r2SCAN+rVV10 predicts that an Li adatom on monolayer 1H-MoS2 (free-standing, one S vacancy in the upper face) under 4% biaxial tension (where it lands from below) has a Q_B(Li) of 0.91 e, an atomic moment of lithium by Hirshfeld analysis of 0.00 μB, a total magnetization of 1 μB, a shortest Li-S distance of 2.40 Å and a shortest Li-Mo distance of 2.92 Å.

DFT-r2SCAN predicts that an extra Li atom in amorphous ZrSiO4 (charge +1, mean over cells) (remark: a learned potential made the glass) has a Li Bader charge, initial configuration of migration of 0.92 e, a net spin moment at the start of migration of 0 μB, a Li nearest-neighbor distance before migration of 1.96 Å and a strain energy of the glass in the initial state of migration of 0.69 eV.